Simulation summary

According to PBE0@PBE, willemite-II trisilicon tetranitride (under 6 GPa) has a calculated Eg of 6.28 eV. Experimentally, Si3N4 (amorphous) at ambient pressure has a band gap of 5.0 eV (298 K).

According to LDA, RhCo in R-3m has a magnetization M of 1.02 μ_B/atom.

At the TASK level, HfSiO4 in P21/c shows a harmonic mean of the directional hole effective masses of 1.538 m0.

At the LDA level, Sn2CGe in Pmn21 (under 3 GPa) shows a calculated Eg of 0.00 eV.

At the PBE+D3(BJ) level, Hf3S4Se2 in P3m1 shows a minimum optical phonon frequency ω_min at the Γ point (imaginary modes negative) of 20.16 1/cm.

According to PBE, Ru3Ni5Ge2Si2 in P3m1 (remark: doubtful: it includes the strain energy of another functional's geometry) has an enthalpy of formation of -0.28 eV/atom.

At the r2SCAN level, Pt8GeSi3 in Pm shows a density of states N(E) averaged over approximately EF ± 0.4 eV of 0.152 states/eV per atom.

According to PBEsol, Zn6S2Se3Te in Cm (uniaxially strained by -3.6% along [010]) has a calculated minimum direct band gap of 0.802 eV.